[r²SCAN] AlSbO₄ (aluminum antimonate) [R32, no. 155]: atomic volume = 20.3 Å³/atom